| Compound | Symmetry | System | Method | Remark | Result |
|---|---|---|---|---|---|
| Si(100)-(2×1):H with one H bonded to each Si of every dimer | - | those unreacted Si-H bonds that were held in place (3 per cell) around the step Si-H* + MoOCl4 → Si-MoOCl3* + HCl, 1.2 nm² cell | finite-field PBEsol | not checked against measurements; the product may have lower forms; each bond is taken as a local mode | total IR int. of their str. modes (after step, out-of-plane E-field) 6 km/mol |
| RhH(CO)3 + Cl2 → RhHCl2(CO)3 (gas phase, oxidative addition) | - | - | ωB97M-V//ωB97X-D3(BJ) | this method missed its lab check on transition metals' reaction enthalpies; the path may end in a higher isomer of the product | reaction enthalpy ΔHr (298 K) -216.6 kJ/mol; Gibbs free energy of the products relative to the reactants at 100 °C and 1 bar -158.9 kJ/mol; Gibbs free energy of the products relative to the reactants at 200 °C and 1 bar -142.8 kJ/mol; Gibbs free energy of the products relative to the reactants at 300 °C and 1 bar -126.8 kJ/mol; Gibbs free energy of the products relative to the reactants at 400 °C and 1 bar -110.8 kJ/mol |
| amorphous In-Zn oxide (In:Zn = 1:3) | - | Zn atom (bonded to 5 O; 3.37 Å from the defect) at an O vacancy holding one H (charge -1; as H on metal; the missing O was bonded to 3 In and 1 Zn; nearest metals In at 1.6 Å, In at 2.0 Å, Zn at 2.3 Å, In at 2.7 Å and In at 3.6 Å) | r2SCAN | not checked against measurements; a learned potential made the glass; it may ionize in a larger cell; metals trap two of the electrons, and in HSE06 such forms are almost never as stable as charge +1; without the cell's charged background, about 0.2 eV higher per unit of positive charge; with the core hole its sign may differ | ΔEB(Zn 1s, initial state) with respect to the pristine-film Zn average -0.14 eV; Zn 1s binding energy shift without final-state effects, relative to the same atom in the absence of the defect 0.05 eV |
| BaF2(111) | - | reaction Ba(NMe2)* + F* + HNMe2(g) → Ba(NMe2)2* + HF(g) at a top Ba atom (originally bonded to 7 F), 1.48 nm² cell | RPBE//r2SCAN+rVV10 | not checked against measurements | ligand-uptake reaction energy 2.65 eV |
| O vacancy in the vicinity of the a-Al2O3/a-ZrO2 interface | - | 0.1 Å into the amorphous Al2O3 from interface 1 | r2SCAN | one site in one model; shallow levels aren't counted; the defect moves or rebonds away from this site; a lower structure may be missing | stable charge state at the a-ZrO2 VBM 2 e; charge state of lowest formation energy at the conduction band minimum of amorphous ZrO2 1 e |
| α-cristobalite SiO2(101) with a surface NH2 density of 4.9 nm⁻² | - | band of the antisymmetric N-H stretch of weakly hydrogen-bonded NH2 bonded to Si (2 modes per cell) at the reacting site after the step N-H* + HfCl4 → N-HfCl3* + HCl, 1.6 nm² cell | PBEsol | such values missed their lab check in r2SCAN+rVV10; one of several forms of this termination; the product may have lower forms | intensity-weighted ⟨ν̃_harm⟩ 3498 1/cm |
| layered hexagonal phase of GaN containing magnesium at 12.5% and tungsten at 4.17% of the cation sites, constrained to stay flat | - | stress-free, one quasi-random Ga40Mg6W2N48 cell | HSE06 on r2SCAN+rVV10 geometries | not checked against measurements | total energy relative to the wurtzite structure 338.7 meV per formula unit |
| the aqueous cleavage of the Ge-Ge bond of Ge(GeH3)(OH)2-GeH3 (a cluster model of germanium) by OH⁻ | - | 6 further explicit waters, etchant at 1 mol/L, associative path | ωB97M-V/SMD//B3LYP-D4 | this method missed its lab check; ωB97M-V's barriers for Ge and SiGe are far above those from measured etch rates | gas-phase electronic component of the free-energy barrier at 25 °C -58.9 kJ/mol; implicit solvation term in ΔG‡ (25 °C) 70.2 kJ/mol; ΔZPE term of the free-energy barrier ΔG‡ at 25 °C -0.9 kJ/mol; ΔH_therm contribution to ΔG‡(25 °C) -0.8 kJ/mol; -TΔS term in the Gibbs free energy barrier at 25 °C 56.2 kJ/mol |
| amorphous Ga-Zn oxide (Ga:Zn = 1:2) | - | Zn atom (bonded to 4 O; 3.38 Å from the defect) at interstitial H (charge -1; as H on metal; nearest metals Zn at 1.7 Å, Ga at 1.7 Å, Ga at 2.7 Å, Zn at 2.8 Å and Zn at 3.1 Å) | r2SCAN | not checked against measurements; a learned potential made the glass; usually not the lowest form at this charge; without the cell's charged background, about 0.2 eV higher per unit of positive charge; with the core hole its sign may differ | ΔEB(Zn 1s, initial state) with respect to the pristine-film Zn average -0.42 eV; Zn 1s binding energy shift without final-state effects, relative to the same atom in the absence of the defect 0.00 eV |
| GaAlSb2 | P-4m2 | Br on Sb's site, an ordered alloy | r2SCAN+rVV10 | - | Q_Bader(Br), q = +2 -0.82 e; Q_Bader(Br), q = +1 -0.84 e; Q_Bader(Br), q = 0 -0.89 e |
| shorted FeCAP made of (001)-oriented Pca21 HfO2 and W(110) electrodes | - | 8 cation planes thick, bcc W strained to fit the film, abrupt single-domain model, polarization counted from cubic fluorite, with 1/2 O removed and 1/2 N added for each outermost cation at its top interface, at the bottom electrode | LDA on r2SCAN+rVV10 geometries | the same calculation in r2SCAN+rVV10 missed its lab check; includes any change in the interface's bonding | n-type Schottky barrier for P away from the electrode relative to P toward it -0.58 eV |
| free-standing (100) slab of antipolar orthorhombic (Pbca) Hf0.5Zr0.5O2 with 6 cation layers | - | indexed on a 10.0 × 5.2 × 5.1 Å cell, Hf and Zr in alternate planes, with 1 NH3 taken up on each face per 27 Å² cell | one-shot HSE06 on r2SCAN+rVV10 orbitals and geometries | not checked against measurements; sensitive to the arrangement of H; the k-mesh can miss a band edge | electron affinity from the bulk CBM, averaged over both surfaces 0.83 eV |
| the reactant complex of the gas-phase protolysis Pt(CH3O)(MeCp)(CH3)2 + CH3OH → Pt(CH3O)2(MeCp)(CH3) + CH4 | - | singlet | ωB97M-V//ωB97X-D3(BJ) | not checked against measurements | ΔH(298 K) relative to separated reactants -48.3 kJ/mol |
| anatase TiO2 | I41/amd | vanadium (V, which isn't a vacancy) on Ti's site, charge +2, spin 1/2, about C1 symmetry, nucleus: Ti with 6 O at 1.84 to 2.07 Å, 2.07 Å from the atom with the most spin | HSE06 | hardly checked against measurements for such a metal; a lower, rearranged state exists | ⁴⁷Ti Fermi contact term a_iso 3.17 MHz; A_dip(⁴⁷Ti) (A∥ = A_iso + 2A_dip) -0.19 MHz |
| amorphous Ga-Zn oxide (Ga:Zn = 1:1) | - | Ga atom (bonded to 4 O; 3.52 Å from the defect) at an O vacancy holding one H (charge -1; as H on metal; the missing O was bonded to 2 Ga and 1 Zn; nearest metals Ga at 1.8 Å, Ga at 1.8 Å, Zn at 2.4 Å, Zn at 3.0 Å and Zn at 3.3 Å) | HSE06 on r2SCAN geometries | such values missed their lab check; a learned potential made the glass; metals trap two of the electrons; the sign means little, as η is near 1 | ⁷¹Ga quadrupolar coupling constant C_Q 10.5 MHz |
| HfO2:Y (12.5 cat%) in the monoclinic P21/c phase with compensating V_O on 3.12% of sites | - | clamped to the polar phase's (001) plane at -2% biaxial strain, in its own lowest orientation, one quasi-random Hf28Y4O62 cell | PBEsol | not checked against measurements | pseudocubic short-axis length 4.954 Å; intermediate pseudocubic lattice constant 5.134 Å; pseudocubic long-axis length 5.383 Å |